Simulation summary

Formula  Space group  Theory  Shear modulus G [GPa]  Young modulus [GPa]  lab value
Ta3NbRu2  Cmmm  r²SCAN  109  285  -
Dy2O3  P-3m1  r²SCAN  55  147  Dy2O3 (Ia-3): Young's modulus = 170.5 GPa (ceramic, pore-free); Dy2O3 (Mn2O3 type, Ia-3): shear modulus = 64.4 GPa (polycrystal, 298 K, resonance)
BaCaNb4N8  P-31m  r²SCAN  43  113  -
fcc Ru  -  r²SCAN  197  494  Ru (P63/mmc): shear modulus = 170 GPa (296 K); Ru (cph, P63/mmc): Young's modulus = 417 GPa
orthorhombic yttrium indium nitride (Y₃InN)  Cmcm  r²SCAN  53  131  -
hexagonal ruthenium boride (Ru₇B₃)  P6₃mc  GGA-PBEsol  116  311  -
trigonal praseodymium aluminum silicide (PrAl₂Si₂)  P3̄m1  r²SCAN  44  112  -
rhombohedral yttrium silver oxide (YAgO₂)  R3̄m  r²SCAN  30.9  85.2  -
monoclinic manganese tin iodide (MnSnI₄)  P2/c  r2SCAN+rVV10  8  21  -
orthorhombic zirconium copper silicide (Zr₃Cu₄Si₄)  Immm  r²SCAN  93  233  -
orthorhombic cesium mercury selenide (Cs₂Hg₃Se₄)  Ibam  r2SCAN+rVV10  11  29  -
tetragonal C₂SiV₅  I4/mcm  DFT-LDA  193  469  -